With r2SCAN+rVV10, we obtain for Rb3Ca2NpS6 (C2/m) a calculated direct band gap of 0.94 eV and a calculated band gap with SOC of 0.78 eV.
Calculations on CsLa3F10 (Fm-3m) with hybrid DFT (HSE06) yield a calculated direct band gap of 8.92 eV and a calculated band gap with SOC of 8.87 eV.
Calculations on Li2CuF6 (Pnnm) with hybrid DFT (HSE06) yield a calculated direct band gap of 2.19 eV.
Calculations on MgZnSi2As4 (I-4) with hybrid DFT (HSE06) yield a calculated direct band gap of 1.81 eV and a calculated band gap with SOC of 1.76 eV.
With hybrid DFT (HSE06), we obtain for AgBi2Cl8 (P-1) a calculated direct band gap of 1.70 eV and a calculated band gap with SOC of 1.68 eV.
Calculations on Y3TiO5(OH)3 (P21/m) with hybrid DFT (HSE06) yield a calculated direct band gap of 5.82 eV and a calculated band gap with SOC of 5.79 eV.
With DFT (r2SCAN), we obtain for Li2Nb(PO4)2 (Pnnm) a calculated direct band gap of 0.89 eV.
Calculations on Rb4TeSe (P4/mmm) with hybrid DFT (HSE06) yield a calculated direct band gap of 2.67 eV, a calculated band gap with SOC of 2.48 eV and a calculated SOC-corrected minimum direct gap of 2.48 eV.
Calculations on SrTiV2O8 (C2/m) with hybrid DFT (HSE06) yield a calculated direct band gap of 3.90 eV and a calculated band gap with SOC of 3.82 eV.
Calculations on TlBiSe2 (R-3m) with GW (G0W0 from r2SCAN) yield a calculated direct band gap of 0.61 eV, a quasiparticle residue at the top of the valence band of 0.76 and a Z factor at the conduction band edge of 0.77.
With hybrid DFT (HSE06), we obtain for Tl2LaPuSe4 (P2/m) a calculated direct band gap of 2.21 eV.
Calculations on Tl2Zn3TcF12 (R-3m) with hybrid DFT (HSE06) yield a calculated direct band gap of 4.49 eV.